When the etch step (*NH)(*O)SiF2 + HF(g) + H2O(g) → (*NH)SiF3 + *OH + H2O(g) (HF breaking the Si-O back bond, with H2O as the proton's relay; once the site has reacted with 1 HF) on amorphous Si₂N₂O with surface concentrations [NH₂] = 1.7 nm⁻², [OH] = 3.4 nm⁻² and [NH] = 3.4 nm⁻² (at the Si coordinated before reaction to two F (1.58, 1.60 Å), one O (1.62 Å) and one N (1.68 Å), the 1.62 Å bond breaking, 1.18 nm² cell) is calculated with HSE06-D3(BJ)//r2SCAN+rVV10 (remark: not checked against measurements; one patch of a glass that a learned potential made; one site of one small amorphous model; the surface is metastable, as it has a lower form), the pre-reaction coadsorption energy of the two molecules (negative values indicate binding) is -1.57 eV and the overall reaction energy at the best site identified (reactants and products both separated) is -0.67 eV.

We ran RPBE//r2SCAN+rVV10 on the etch step (*N)SiF3 + HF(g) + H2O(g) → *NH + H2O(g) + SiF4(g) (HF breaking the last Si-N back bond, with H2O as the proton's relay; once the site has reacted with 2 HF) on amorphous Si3N4 with 4.3 NH2 and 4.3 NH per nm² (at the Si that starts bonded to F at 1.58, F at 1.58, F at 1.58 and N at 1.67 Å, whose 1.67 Å bond breaks, 1.16 nm² cell) (remark: not checked against measurements; a proton is already shared or passed in the adsorbed state; one patch of a glass that a learned potential made; one site of one small amorphous model; the surface is metastable, as it has a lower form) and found that its pre-reaction coadsorption energy of the two molecules (negative values indicate binding) is -0.67 eV.

We ran RPBE//r2SCAN+rVV10 on the etch step *Al + *NH + HF(g) + HF(g) → *Al-F + *NH-H + HF(g) (HF splitting its H-F bond over Al and NH, with a second HF as the proton's relay) on AlN(10-10), with one OH on each top Al and one H on each top N (0.93 nm² cell) (remark: not checked against measurements; the surface is metastable, as it has a lower form) and found that its pre-reaction coadsorption energy of the two molecules (negative values indicate binding) is -0.73 eV.

When the etch step (*O)Si(OH)3 + H2O(g) + H2O(g) → *OH + H2O(g) + Si(OH)4(g) (H2O breaking the last Si-O back bond, with a second H2O as the proton's relay; once the site has reacted with 2 H2O) on amorphous SiO₂ terminated with free OH groups at 1.4 per nm² (four-coordinate Si site, Si-O = 1.62/1.63/1.63/1.64 Å in the initial state, 1.64 Å bond dissociates, 1.45 nm² periodic cell) is calculated with HSE06-D3(BJ)//r2SCAN+rVV10 with a ωB97M-V cluster correction (remark: not checked against measurements; one patch of a glass that a learned potential made; one site of one small amorphous model; the surface is metastable, as it has a lower form), the pre-reaction coadsorption energy of the two molecules (negative values indicate binding) is -2.23 eV, the net energy change from isolated reactants to isolated products is 0.92 eV, the reaction energy before product desorption (relative to isolated reactants) is -0.70 eV and the E(both gaseous products desorbed) − E(both adsorbed) is 1.63 eV.

When the etch step (*GeH)(*Si)2Si(OH) + HF(g) + H2O(g) → (*GeH)(*Si)SiF(OH) + *SiH + H2O(g) (HF breaking the Si-Si back bond, with H2O as the proton's relay) on Si₀.₅Ge₀.₅(100) with each Si–Ge dimer capped by OH at Si and H at Ge, alternating sides along the row (initial d(Si–O) = 1.66 Å, d(Si–Si) = 2.35 and 2.36 Å, d(Si–Ge) = 2.47 Å at the reacting Si, 2.35 Å bond cleaved, 1.22 nm² supercell) is calculated with HSE06-D3(BJ)//r2SCAN+rVV10 (remark: not checked against measurements; one random arrangement of the alloy), the pre-reaction coadsorption energy of the two molecules (negative values indicate binding) is -1.22 eV and the overall reaction energy at the best site identified (reactants and products both separated) is -0.81 eV.

We ran rev-vdW-DF2//r2SCAN+rVV10 on the etch step *Al + *OH + HF(g) + H2O(g) → *Al-F + H2O(g) + H2O(g) (HF turning OH into H2O, with H2O as the proton's relay) on hydroxylated α-Al2O3(0001), with 15.3 bridging OH per nm² (1.37 nm² cell) (remark: not checked against measurements) and found that its ΔEco-ads of the two molecules prior to reaction (negative means binding) is -1.29 eV and its ΔE (separated reactants → separated products, best site) is -0.70 eV.

When the etch step *Ga + *NH2 + HF(g) + NH3(g) → *Ga-F + NH3(g) + NH3(g) (HF turning NH2 into NH3, with NH3 as the proton's relay) on GaN(10-10), with one NH2 on each top Ga and one H on each top N (0.99 nm² cell) is calculated with RPBE//r2SCAN+rVV10 (remark: not checked against measurements), the pre-reaction coadsorption energy of the two molecules (negative values indicate binding) is -0.39 eV, the net energy change from isolated reactants to isolated products is -1.09 eV, the reaction energy before product desorption (relative to isolated reactants) is -0.10 eV and the E(both gaseous products desorbed) − E(both adsorbed) is -0.98 eV.

We ran HSE06-D3(BJ)//r2SCAN+rVV10 with a CCSD(T) cluster correction on the etch step (*Si)(*SiH)2SiF + HF(g) + NH3(g) → (*SiH)2SiF2 + *SiH + NH3(g) (HF breaking the Si-Si back bond, with NH3 as the proton's relay) on Si(110) with a monolayer of H (one on each outermost Si atom) (cell area 1.25 nm²) (remark: not checked against measurements) and found that its pre-reaction coadsorption energy of the two molecules (negative values indicate binding) is -0.81 eV, its net energy change from isolated reactants to isolated products is -0.94 eV, its reaction energy before product desorption (relative to isolated reactants) is -1.13 eV and its E_des of the gaseous product is 0.18 eV.

When the etch step (*Ge)2(*GeH)Ge(OH) + H2O(g) + H2O(g) → (*Ge)(*GeH)Ge(OH)2 + *GeH + H2O(g) (H2O breaking the Ge-Ge back bond, with a second H2O as the proton's relay) on Ge(100)-(2×1) surface with one OH and one H per dimer (all OH on the same side of the dimer row) (at the Ge coordinated before reaction to one O (1.80 Å) and three Ge (2.44, 2.45, 2.52 Å), the 2.45 Å bond breaking, 1.28 nm² cell) is calculated with r2SCAN+rVV10 (remark: not checked against measurements), the pre-reaction coadsorption energy of the two molecules (negative values indicate binding) is -1.45 eV, the net energy change from isolated reactants to isolated products is 0.14 eV, the reaction energy before product desorption (relative to isolated reactants) is -0.39 eV and the E_des of the gaseous product is 0.53 eV.

When the etch step (*C)2(*CH)CH + HF(g) + HF(g) → (*C)2(*CH)CF + HF(g) + H2(g) (HF replacing H, with a second HF as the proton's relay) on diamond(100)-(2×1), with one H on each dimer atom (1.01 nm² cell) is calculated with HSE06-D3(BJ)//r2SCAN+rVV10 with a CCSD(T) cluster correction (remark: not checked against measurements), the pre-reaction coadsorption energy of the two molecules (negative values indicate binding) is -0.42 eV, the net energy change from isolated reactants to isolated products is 0.82 eV, the reaction energy before product desorption (relative to isolated reactants) is 0.45 eV and the E(both gaseous products desorbed) − E(both adsorbed) is 0.37 eV.

When the etch step *Zr + *OH + HF(g) + HF(g) → *Zr-F + HF(g) + H2O(g) (HF turning OH into H2O, with a second HF as the proton's relay) on hydroxylated m-ZrO₂(1̄11), 2.3 terminal OH, 2.3 bridging OH and 2.3 H₂O nm⁻² (cell area 1.33 nm²) is calculated with HSE06-D3(BJ)//r2SCAN+rVV10 (remark: not checked against measurements), the pre-reaction coadsorption energy of the two molecules (negative values indicate binding) is -1.19 eV and the net energy change from isolated reactants to isolated products is -0.47 eV.